Simulation summary

Task: estimate the r²SCAN+rVV10 result for a two-dimensional crystal of BiSbSeTe2 [R3m, no. 160] (1L) (remark: doubtful).
Answer: electron affinity 4.37 eV

Task: estimate the PBE+D3(BJ) result for a two-dimensional crystal of ZrMo2O8 (zirconium molybdate) [P-3m1, no. 164] (3 layers thick).
Answer: electron affinity 5.67 eV

Task: estimate the PBEsol result for a (100)-oriented surface of YNbO4 (yttrium niobate) [P21, no. 4] (slab thickness = 10.2 Å).
Answer: electron affinity 4.11 eV

Q: What does r²SCAN+D3(BJ)-ATM give for a sheet of H2ZnO2 [P-3m1] (2 layers)?
A: The electron affinity is 1.02 eV.

Q: What does HSE06 give for an Al4AsP2Sb(010) slab [Cm, no. 8] (slab thickness = 8.1 Å)?
A: The electron affinity is 4.01 eV.

Task: estimate the PBE result for a PbSeSn2Te2(11-20) slab [P3m1, no. 156] (slab thickness = 4.4 Å).
Answer: electron affinity 3.40 eV

Task: estimate the PBEsol result for a rh-indium(III) oxide(10-11) slab (slab thickness = 9.2 Å).
Answer: electron affinity 5.88 eV
When In2O3 (Ia-3) is measured, the electron affinity is 4.5 eV.

Q: What does PBEsol give for the (010) surface of monoclinic NaOH [P21/m] (6.7 Å film)?
A: The electron affinity is 1.46 eV.

Q: What does SCAN give for a (11-20)-oriented surface of CuCrS2 (copper chromium disulfide) [R3m, no. 160] (slab thickness = 6.9 Å)?
A: The electron affinity is 4.93 eV.

Q: What does PBE give for a (11-20)-oriented surface of CsSbF6 (cesium hexafluoroantimonate) [R-3, no. 148] (slab thickness = 3.8 Å)?
A: The electron affinity is 3.54 eV.

Task: estimate the PBEsol+D3(BJ) result for a sheet of SiSSe [P3m1] (1 layer) (remark: doubtful).
Answer: electron affinity 5.37 eV

Task: estimate the HSE06 result for a two-dimensional crystal of SSe7Sn4 [Pm, no. 6] (1L) (remark: doubtful).
Answer: electron affinity 5.10 eV

Task: estimate the HSE06@PBE result for a HfS4Sn(110) slab [Imma, no. 74] (slab thickness = 10.2 Å).
Answer: electron affinity 4.86 eV

Task: estimate the PBE result for a Br2CuLi(100) slab [Pmn21, no. 31] (slab thickness = 6.0 Å).
Answer: electron affinity 2.85 eV

Q: What does PBE0@PBE give for an AlGaN2(11-20) slab [P3m1, no. 156] (slab thickness = 9.4 Å)?
A: The electron affinity is 2.78 eV.

Task: estimate the r2SCAN result for a Pt2SSe2Te(010) slab [Cm, no. 8] (slab thickness = 3.8 Å).
Answer: electron affinity 4.19 eV

Q: What does PBEsol give for a FeH6Sr2(111) slab [Fm-3m, no. 225] (slab thickness = 12.9 Å) (remark: doubtful)?
A: The electron affinity is 1.19 eV.

Task: estimate the LDA result for the (10-10) surface of InAlS3 [P63/mmc] (6.8 Å film).
Answer: electron affinity 5.10 eV

Q: What does r2SCAN give for an Al2As2In3Sb3(100) slab [Imm2, no. 44] (slab thickness = 6.7 Å)?
A: The electron affinity is 4.63 eV.

Task: estimate the PBE result for a LiN3Si2(110) slab [Cmc21, no. 36] (slab thickness = 9.2 Å).
Answer: electron affinity 1.91 eV

Q: What does r²SCAN+rVV10 give for a two-dimensional crystal of Ge2SbScSe5 [P3m1, no. 156] (1L) (remark: doubtful)?
A: The electron affinity is 4.12 eV.

Task: estimate the PBE result for a scheelite-type PWO(001) slab [I41/a, no. 88] (slab thickness = 9.2 Å).
Answer: electron affinity 3.93 eV

Task: estimate the revTPSS result for a (110)-oriented surface of MgCO3 (magnesium carbonate) [Pnma, no. 62] (slab thickness = 7.0 Å).
Answer: electron affinity 2.41 eV

Task: estimate the PBE result for an Al6As5Sb(10-10) slab [P31m, no. 157] (slab thickness = 12.2 Å).
Answer: electron affinity 3.69 eV